{"compound": "Mo(110) slab with a p(2×1) array of O adatoms in threefold-coordinated hollows (½ monolayer)", "system": "S atom (bonded to H and C, and to Mo of the surface) of intact adsorbed PhSH, 0.89 nm⁻² coverage", "method": "r2SCAN ΔSCF on r2SCAN+rVV10 geometries", "remark": "not checked against measurements", "core-level S 2p3/2 binding-energy shift (relative to S bonded to H and C in gaseous PhSH, after adding the adsorbate-free surface's work function) [eV]": -0.39, "initial-state part of the S 2p3/2 shift (relative to S bonded to H and C in gaseous PhSH, after adding the adsorbate-free surface's work function) [eV]": 2.20, "final-state (screening) part of the S 2p3/2 shift (relative to S bonded to H and C in gaseous PhSH, after adding the adsorbate-free surface's work function) [eV]": -2.59}
{"compound": "bare Si(100), with buckled dimers (p(2×2))", "system": "S atom (bonded to H and C, and to Si of the surface) of intact adsorbed MeSH, coverage 0.85 per nm²", "method": "r2SCAN ΔSCF on r2SCAN+rVV10 geometries", "remark": "not checked against measurements; at best metastable, as a reacted form is lower", "core-level S 2p3/2 binding-energy shift (relative to S bonded to H and C in gaseous MeSH) [eV]": -0.05, "initial-state part of the S 2p3/2 shift (relative to S bonded to H and C in gaseous MeSH) [eV]": 2.89, "final-state (screening) part of the S 2p3/2 shift (relative to S bonded to H and C in gaseous MeSH) [eV]": -2.94}